Calculated properties

aluminium arsenide (space group F-43m, #216), under [100] uniaxial compressive stress / r²SCAN / separation of the aluminum–arsenic neighbours most extended by the load at 10% applied compressive strain 2.441 Å / separation of the aluminum–arsenic neighbours most extended by the load at 12% applied compressive strain 2.440 Å / separation of the aluminum–arsenic neighbours most extended by the load at 14% applied compressive strain 2.440 Å / separation of the aluminum–arsenic neighbours most extended by the load at 16% applied compressive strain 2.440 Å / separation of the aluminum–arsenic neighbours most extended by the load at 18% applied compressive strain 2.441 Å / separation of the aluminum–arsenic neighbours most extended by the load at 20% applied compressive strain 2.442 Å